Calculated properties

reaction of the F⁻ anion with Ge(OH)2F–SiH3 (model compound for SiGe) that cleaves the Ge–Si linkage in water, 3 extra explicit H2O, [etchant] = 1 M, associative alternative to the lowest pathway found / PBE0-D3(BJ)/SMD//B3LYP-D4 (remark: this method missed its lab check; ωB97M-V's barriers for Ge and SiGe are far above those from measured etch rates) / largest free energy barrier at 25 °C measured from the reactants or any preceding minimum 163.4 kJ/mol
cation-codoped polar orthorhombic HfO2 containing Y (3.12% of cation sites) and Nb (3.12% of cation sites), 0 GPa, Hf30YNbO64 quasirandom supercell, single configuration, single domain, 1-axis on the long axis, 3-axis on the polarization vector as defined from cubic fluorite / HSE06 (remark: not checked against measurements) / C11 363 GPa / C22 416 GPa / C33 407 GPa / C23 132 GPa / C13 102 GPa / C12 138 GPa
H_i point defect near the interface of a-HfO2 on a-SiO2, host a-SiO2, depth from interface 2: 2.5 Å, bonded neighbors: 1 O at q = +1, 1 Si at q = -1 / r²SCAN (remark: one site in one model; includes a wider rearrangement of the stack; the H stays a proton, with its electrons on the stack's own atoms; not converged with the cell's size; the same calculation in HSE06 missed its lab check) / Hubbard U of the defect level, U_eff, with q = 0 as the middle charge state -2.71 eV
Ba2Mg3Si4 (C2/m), r2SCAN structure, axes b < a < c / HSE06 + Boltzmann transport with a constant relaxation time (remark: the same calculation in r2SCAN missed its lab check on Hall coefficients for a constant mean free path; a component's sign depends on the scattering that is assumed) / direction-averaged ordinary low-field Hall coefficient R_H at 295 K (negative for electrons) 52.7 ×10⁻¹⁰ m³/C
Ru ad-cluster of 4 atoms on Cu(111), minimum-energy configuration found, non-reacted with the surface / PBEsol (remark: the same calculation in r2SCAN+rVV10 missed its lab check; a cluster changed between flat and heaped in this method; its magnetic state differs between methods) / energy released per atom when isolated adatoms aggregate into the cluster (positive if exothermic) 1.84 eV / dissociation energy for loss of one atom as an isolated adatom 3.02 eV / ΔE per atom relative to bulk metal 2.06 eV / average binding energy per atom of the supported cluster, free-atom reference (positive = bound) 5.71 eV / splitting energy into 2-atom + 2-atom adsorbed clusters 3.18 eV
C_Si substitution at the Σ11 (113)[1-10] STGB in CaF2-type CoSi2, solute coverage 2.13 atoms/nm² / LAK + Landauer transport (remark: the same calculation in r2SCAN missed its lab check on pure metals' clean boundaries) / RA_doped − RA_clean 0.13 fΩ m² / area-normalized resistance 2.18 fΩ m² / mean probability of electron backscattering at the interface 63.4 % / conductance per area from the Landauer formula 0.2911 ×10¹⁵ S/m²
O vacancy in a stack of monoclinic HfO2(010) sandwiched between W(110) electrodes, in m-HfO2, 4.4 Å from the outermost atomic plane of the electrode at interface 2, coordinated by 3 Hf, 9.4×10¹³ cm⁻² / r²SCAN (remark: one site in one model; only metastable here; another form of the defect shifts it differently; only its sign was checked against measurements) / Δφ_bn (positive if EWF rises) -0.43 eV
an adlayer of atomic C on Ir(111), 1.03 nm² cell / r2SCAN+rVV10//rev-vdW-DF2 (remark: a forced packing, past saturation) / mean reaction energy per adsorbate for forming the adlayer from CH4(g) and H2(g), at 15.5 nm⁻² 3.36 eV
gas-phase dissociative ionization e⁻ + Si(OH)2(OEt) → Si(OH)(OEt) + OH⁺ + 2 e⁻ / PBE0-D3(BJ)//ωB97X-D3(BJ) (remark: not checked against measurements) / 0 K thermochemical threshold energy 16.38 eV
the gas-phase oxidative addition Ir(CH2CHCH2)(CO)2 + SiH2Cl2 → Ir(CH2CHCH2)(SiH2Cl)Cl(CO)2 / transition-state theory with Eckart tunneling on ωB97M-V//ωB97X-D3(BJ) (remark: this method missed its lab check on rates; may be far slower at low pressure) / log₁₀ reaction probability per collision (100 °C, high-pressure limit) -14.7 / log₁₀ reaction probability per collision (200 °C, high-pressure limit) -12.9 / log₁₀ reaction probability per collision (300 °C, high-pressure limit) -11.7 / log₁₀ reaction probability per collision (400 °C, high-pressure limit) -10.9
non-crystalline Si3N4 with 4.3 surface NH2 and 4.3 surface NH per square nanometer, reaction Mo(MeCp)(CO)2(NO) → Mo(MeCp)(CO)(NO)* + CO (Mo(MeCp)(CO)2(NO) = dicarbonyl(methylcyclopentadienyl)(nitrosyl)molybdenum), 1.16 nm² supercell / rev-vdW-DF2//r2SCAN+rVV10 (remark: r2SCAN+rVV10 missed its lab check on barriers; its edge-sharing tetrahedra may be unusually reactive; one patch of a glass that a learned potential made; the slab has a lower form) / E_a from the adsorbed state 1.29 eV / apparent barrier (transition state vs. separated reactants) 0.53 eV
SiO2(101) surface (α-cristobalite) bearing 4.9 OH/nm² as single silanols, reaction O-Hf(OMe)3* + H2S → O-Hf(OMe)2(SH)* + MeOH (co-reactant's ligand exchange; following O-H* + Hf(OMe)4 → O-Hf(OMe)3* + MeOH; the grafted Hf is bonded to one O and one OH of the surface), 1.63 nm² surface cell / rev-vdW-DF2//r2SCAN+rVV10 (remark: r2SCAN+rVV10 missed its lab check on barriers) / activation barrier from the adsorbed state 0.19 eV / apparent activation energy (TS relative to the separated reactants) -0.20 eV / E_b,rev referenced to the adsorbed products 0.28 eV / overall reaction barrier, maximum energy rise from any state to a subsequent state, including product desorption 0.79 eV
a-In–Ga–Zn–O with cation ratio In:Ga:Zn = 1:2:1, O atom (bonded to 3 Ga; 3.32 Å from the defect) at an O vacancy holding two H (charge 0; as two H on metals; the missing O was bonded to 3 In; nearest metals In at 2.1 Å, In at 2.1 Å, In at 2.1 Å, Ga at 3.2 Å and Zn at 3.7 Å) / r²SCAN (remark: such values missed their lab check; a learned potential made the glass) / ¹⁷O quadrupole coupling C_Q (eQV_zz/h) 6.27 MHz / asymmetry parameter of the nuclear quadrupole interaction 0.25
the aqueous oxidation of the Si-Si bond of SiH(SiH3)2-SiH3 (a cluster model of silicon) by peracetic acid, 3 further explicit waters, etchant at 1 mol/L, one-step oxidation / PBE0-D3(BJ)/SMD//B3LYP-D4 (remark: this method missed its lab check) / complexation free energy at 25 °C (reactant complex minus separated reactants) 19.3 kJ/mol / Gibbs energy of the transition state relative to the separated reactants (2 Si-O bonds form, Si-Si breaks, O-O breaks and 2 H transfers, 25 °C) 95.0 kJ/mol / Gibbs free energy of the product complex relative to the separated reactants at 25 °C -429.5 kJ/mol
aqueous oxidation of the Ge-Ge bond of GeH2(GeH3)-GeH3 (a cluster model of germanium) by H2O2 with HF, 3 additional explicit water molecules, 1 M preassociated etchant, single-step oxidation / ωB97M-V/SMD//B3LYP-D4 (remark: this method missed its lab check; probably too high, as this functional overestimates saddles with a long O-O bond) / Gibbs energy of the transition state relative to the separated reactants (2 Ge-O bonds form, Ge-Ge breaks, O-O breaks and H transfer, 25 °C) 170.8 kJ/mol
unsupported 6-cation-layer (011) slab cleaved from ferroelectric o-Hf0.5Zr0.5O2 (Pca21), polarization along the c axis, alternating Hf/Zr layers, bare surfaces / HSE06 on r2SCAN+rVV10 geometries (remark: not checked against measurements) / parent-crystal ΔE vs. bulk monoclinic (P21/c) 66.5 meV per cation
diffusion of the Si self-interstitial along the (011) twin boundary in C54 TiSi2, axes ordered a < b < c / RPBE (remark: not checked against measurements) / migration barrier E_m, [100] direction 0.64 eV / migration barrier E_m, [01-1] direction 0.36 eV / lowest-direction migration energy relative to bulk 0.28 eV / migration barrier in the easiest direction minus the bulk's, plus the segregation energy -0.90 eV
amorphous InGaZnO4 network, one H2O molecule / PBE0-D3(BJ) on r2SCAN+rVV10 geometries (remark: not checked against measurements; a learned potential made the glass; for the intact gas, which may also react with the glass) / incorporation energy at the lowest-energy site (relative to the isolated gas species, negative if bound, median of 5 supercells) -0.73 eV
gas-phase reaction Sn(NEtMe)4 + HF → SnF(NEtMe)3 + HNEtMe / PBE0-D3(BJ) (remark: not checked against measurements; the reactants first form a complex; the barrier from the reactants' complex may be much higher) / one-step barrier height in enthalpy at 298 K with respect to the free reactants -59.2 kJ/mol / ΔS_act at 298 K, 1 bar (one step, reactants at infinite separation) -168 J/(mol K)
monolayer WSe2 capped with amorphous HfO2, O atom (bonded to 1 H at 0.96 Å and 2 Hf at 2.15 to 2.18 Å; 1.5 Å into the amorphous HfO2 from the interface) in a stack / HSE06 on HSE06+D3(BJ) geometries (remark: one small model of the interface) / IAO partial charge on O in the ground state -0.78 e
(41-51) TB in WC (WC type) / r²SCAN / r_max of interstitial sites (site centre to nearest nucleus) 2.18 Å
H-covered Si(001)-2×1, reaction Si2H6(g) + H* → SiH3* + SiH4(g) (exchange with a surface group; the molecule's Si atom gives one of its own H atoms to the leaving group, and takes the surface's) at a surface Ge atom next to Si, 2.36 nm² surface cell / transition-state theory on ωB97M-V//r2SCAN+rVV10 with a CCSD(T) cluster correction (remark: not checked against measurements; a higher saddle may lie on the way) / log10 of the number of barrier crossings per second per free site from the gas at 1 Torr, 400 °C -9.4 / log10 of the number of barrier crossings per second per free site from the gas at 1 Torr, 600 °C -6.5 / log10 of the number of barrier crossings per second per free site from the gas at 1 Torr, 800 °C -4.6 / log10 of the number of barrier crossings per second per free site from the gas at 1 Torr, 1000 °C -3.3 / base-10 logarithm of the rate constant (s⁻¹) at 400 °C, with the adsorbed state as the initial state -2.2 / base-10 logarithm of the rate constant (s⁻¹) at 600 °C, with the adsorbed state as the initial state 1.4
H2O/chlorinated rutile-TiO2(110) (Cl_t 2.6 nm⁻², Cl_br 2.6 nm⁻²), molecular adsorption, coverage 0.87 nm⁻² / ωB97M-V//r2SCAN+rVV10 (remark: not checked against measurements; depends on the slab's thickness) / E_ads (negative for stable adsorption) -1.32 eV
Ti5Si3 (P63/mcm, hexagonal), one O atom captured by the Ti monovacancy, minimum-energy V_Ti site, O neighbors: 5 Ti / r2SCAN+rVV10 on rescaled r2SCAN geometries (remark: not checked against measurements; includes the vacancy's move to another kind of site; a site further from the vacancy may bind it more) / interstitial O–vacancy binding energy without zero-point correction (positive = attractive) -0.66 eV / trapping energy of interstitial oxygen at the vacancy (positive if trapping is favourable, including r2SCAN zero-point energy) -0.66 eV
the reaction TiBr2* → TiBr* + Br* on Al-terminated Al3Ti(110) / harmonic transition-state theory on optB88-vdW//rev-vdW-DF2 (remark: the same calculation in rev-vdW-DF2 missed its lab check on barriers; the program warned about an electronic state) / log10(k_f/s⁻¹) at 200 °C 4.8 / log10(k_f/s⁻¹) at 300 °C 6.1 / log10(k_f/s⁻¹) at 400 °C 7.1 / base-10 logarithm of the per-site reverse rate constant in s⁻¹ at 300 °C and unit coverages 11.3
substitutional Re–Se vacancy complex, with Re at the W site, in freestanding monolayer 2H-WSe2 / rev-vdW-DF2 (remark: not checked against measurements) / formation energy when neutral (from hcp Re, bcc W and solid Se) 3.56 eV
clean TiN(100), reaction [C2H5O]* + Mo(PhEt)2 → [C2H5O]Mo(PhEt)* + PhEt (Mo(PhEt)2 = bis(ethylbenzene)molybdenum) at a full inhibitor layer of ethanol (bound by EtOH → C2H5O* + ½ H2; 6.7 per nm²), less one molecule per cell,, 1.78 nm² periodic slab, gas held at 10 Pa / transition-state theory on rev-vdW-DF2//r2SCAN+rVV10 (remark: not checked against measurements; an unconfirmed saddle; with estimated vibrations) / k_B T² d ln k/dT for the reaction from the adsorbed state at 250 °C 2.57 eV / log10 of the rate constant from the adsorbed state in s⁻¹ at 250 °C -11.9 / decadic logarithm of the reverse reaction rate constant, k in s⁻¹, at 250 °C 6.5 / log10 of the reaction probability at 250 °C -24.4
HF/r-GeO2(110) (clean), coverage 0.93 per nm², reacted: split into F (on Ge) and H (on O), 1 F-H bond opened / r2SCAN+rVV10 (remark: not checked against measurements; depends on the slab's thickness) / reactive adsorption energy E_ads vs. gas-phase adsorbate (more negative = stronger binding) -1.95 eV
Al-doped rutile TiO2 with 2 Al replacing Ti and 1 O vacancy per 8 formula units, most stable configuration found, (100)-oriented film, -2% in-plane biaxial strain, P1 symmetry / r2SCAN+rVV10 (remark: not checked against measurements) / E(strained) − E(stress-free) 22.7 meV per formula unit / mean biaxial stress (negative if compressive) -6.0 GPa
the gas-phase ion-pair formation e⁻ + GaH2(OtBu) → GaH(OtBu)⁺ + H⁻ + e⁻ / r2SCAN-D4//ωB97X-D3(BJ) (remark: not checked against measurements) / 0 K thermochemical threshold energy 9.30 eV
dissociation of SiClN(C(CH3)(NCH(CH3)2))(CH(CH3)2)* into iPr-amd* and SiCl* on Ni-terminated δ-Ni2Si(100) (b < a < c setting), iPr-amd: N,N'-diisopropylacetamidinate / RPBE//rev-vdW-DF2 (remark: not checked against measurements) / Δ_rE for separately adsorbed species -0.03 eV
β-SiC, interstitial Cu / r2SCAN with HSE06 band edges (remark: a lower state may be missing) / highest stable charge state 1 e / lowest value of q among the stable charge states 0.00 e